We ran HSE06 + one-dimensional multiphonon theory on P on O's site in wurtzite ZnO (space group P63mc) (net spin 1 μB at charge +4 and 0 μB at charge +3) (remark: it has rearranged away from the named sites; one charge is never the lowest (negative U); the same atoms are lower as another defect; an unsure charge correction; one vibration describes it poorly; the repulsion is overstated; such values missed their lab check badly, and real capture can be far faster) and found that its direct multiphonon capture cross-section at 300 K (hole capture at charge +3) is 5e-23 cm², its direct multiphonon capture cross-section at 450 K (hole capture at charge +3) is 5e-22 cm², its direct multiphonon capture coefficient at 300 K (hole capture at charge +3) is 4.5e-16 cm³/s and its activation energy of the capture cross-section near 300 K (hole capture at charge +3) is 0.16 eV.
We ran r²SCAN + one-dimensional multiphonon theory with HSE06 coupling on the complex formed by substitutional arsenic and nitrogen in an interstitial position in diamond cubic Si (net spin 0 μB at charge +2 and 1 μB at charge +1) (remark: one charge is never the lowest (negative U); the pair isn't bound at some charges; one charge would lose its carrier to a band; such values missed their lab check badly, and real capture can be far faster) and found that its direct multiphonon capture cross-section at 300 K (hole capture at charge +1) is 2.8e-18 cm².
When the complex formed by sulfur substituting for carbon and a native carbon interstitial in 4H-CSi (on the hexagonal site of C, net spin 0 μB at charge +2 and 1 μB at charge +1) is calculated with HISS + one-dimensional multiphonon theory with HSE06 coupling (remark: it has rearranged away from the named sites; the pair isn't bound at some charges; the carrier changes its orbital on the way; such values missed their lab check badly, and real capture can be far faster), the direct multiphonon capture cross-section at 300 K (hole capture at charge +1) is 2.6e-20 cm².
We ran r²SCAN + one-dimensional multiphonon theory with HSE06 coupling on the complex formed by indium substituting for gallium and hydrogen in an interstitial position in hexagonal GaN (net spin 1 μB at charge 0 and 0 μB at charge -1, in a metastable form at charge 0) (remark: one charge is never the lowest (negative U); the pair isn't bound at some charges; from an extrapolated curve; other routes probably dominate; such values missed their lab check badly, and real capture can be far faster) and found that its direct multiphonon capture cross-section at 300 K (hole capture at charge -1) is 6.5e-17 cm².
When lanthanum substituting for zirconium in ordered Hf0.5Zr0.5O2 (space group Pc, monoclinic) (net spin 1 μB at charge 0 and 0 μB at charge -1) is calculated with r²SCAN + one-dimensional multiphonon theory with HSE06 coupling (remark: the same atoms are lower as another defect; the host also self-traps holes; from an extrapolated curve; such values missed their lab check badly, and real capture can be far faster), the direct multiphonon capture cross-section at 300 K (hole capture at charge -1) is 2.3e-15 cm².
We ran HISS + one-dimensional multiphonon theory with HSE06 coupling on Mg on Al's site in wurtzite AlN (space group P63mc) (net spin 1 μB at charge 0 and 0 μB at charge -1) (remark: from an extrapolated curve; near or past the s-wave limit, so it only shows fast capture; such values missed their lab check badly, and real capture can be far faster) and found that its direct multiphonon capture cross-section at 300 K (hole capture at charge -1) is 1.5e-12 cm².
We ran HSE06 + one-dimensional multiphonon theory on N on O's site next to Sn on In's site in InGaZnO4 (space group P2/m) (with its cations ordered, on the In site with 6 O neighbours at a mean 2.19 Å and the O site with 1 Ga + 3 In neighbours at a mean 2.15 Å, net spin 1 μB at charge +1 and 0 μB at charge 0) (remark: the pair isn't bound at some charges; other routes probably dominate; such values missed their lab check badly, and real capture can be far faster) and found that its direct multiphonon capture cross-section at 300 K (electron capture at charge +1) is 7.6e-20 cm², its direct multiphonon capture cross-section at 150 K (electron capture at charge +1) is 2.6e-20 cm², its direct multiphonon capture cross-section at 450 K (electron capture at charge +1) is 1.8e-19 cm², its direct multiphonon capture coefficient at 300 K (electron capture at charge +1) is 1.8e-12 cm³/s and its activation energy of the capture cross-section near 300 K (electron capture at charge +1) is 0.05 eV.
We ran DD-r²SCAN + one-dimensional multiphonon theory with HSE06 coupling on a vacancy of O in theta-Al2O3 (space group C2/m) (on the O site with 3 Al neighbours at a mean 1.83 Å, net spin 1 μB at charge +1 and 0 μB at charge 0, in a metastable form at charge 0) (remark: one charge is never the lowest (negative U); other routes probably dominate; such values missed their lab check badly, and real capture can be far faster) and found that its direct multiphonon capture cross-section at 300 K (electron capture at charge +1) is 1.1e-20 cm².
We ran HSE06 + one-dimensional multiphonon theory on interstitial H in cubic Y2O3 (space group Ia-3) (net spin 0 μB at charge +1 and 1 μB at charge 0) (remark: one charge is never the lowest (negative U); from an extrapolated curve; near or past the s-wave limit, so it only shows fast capture; such values missed their lab check badly, and real capture can be far faster) and found that its direct multiphonon capture cross-section at 300 K (electron capture at charge +1) is 2.9e-14 cm², its direct multiphonon capture cross-section at 450 K (electron capture at charge +1) is 4.2e-14 cm², its direct multiphonon capture coefficient at 300 K (electron capture at charge +1) is 4.7e-07 cm³/s and its activation energy of the capture cross-section near 300 K (electron capture at charge +1) is 0.03 eV.
When the complex formed by titanium substituting for silicon and hydrogen in an interstitial position in β-N4Si3 (net spin 1 μB at charge -2 and 0 μB at charge -3, in a metastable form at charge -2) is calculated with r²SCAN + one-dimensional multiphonon theory with HSE06 coupling (remark: the pair isn't bound at some charges; the repulsion is overstated; such values missed their lab check badly, and real capture can be far faster), the direct multiphonon capture cross-section at 300 K (electron capture at charge -2) is 4.5e-22 cm².
We ran HSE06 + one-dimensional multiphonon theory on the complex formed by zirconium substituting for gallium and the gallium vacancy in β-Ga2O3 (on the Ga site with 4 O neighbours at a mean 1.84 Å and the Ga site with 4 O neighbours at a mean 1.84 Å, net spin 2 μB at charge 0 and 1 μB at charge -1) (remark: it has rearranged away from the named sites; one charge is never the lowest (negative U); the carrier changes its orbital on the way; the host also self-traps holes; from an extrapolated curve; other routes probably dominate; such values missed their lab check badly, and real capture can be far faster) and found that its direct multiphonon capture cross-section at 300 K (hole capture at charge -1) is 4e-15 cm², its direct multiphonon capture cross-section at 150 K (hole capture at charge -1) is 4e-15 cm², its direct multiphonon capture cross-section at 450 K (hole capture at charge -1) is 4.6e-15 cm², its direct multiphonon capture coefficient at 300 K (hole capture at charge -1) is 2.4e-08 cm³/s and its activation energy of the capture cross-section near 300 K (hole capture at charge -1) is 0.01 eV.
When nitrogen substituting for oxygen in ferroelectric orthorhombic HfO2 (on the O site with 3 Hf neighbours at a mean 2.10 Å, net spin 1 μB at charge +4 and 0 μB at charge +3) is calculated with r²SCAN + one-dimensional multiphonon theory with HSE06 coupling (remark: it has rearranged away from the named sites; one charge is never the lowest (negative U); the repulsion is overstated; such values missed their lab check badly, and real capture can be far faster), the direct multiphonon capture cross-section at 300 K (hole capture at charge +3) is 2.3e-23 cm².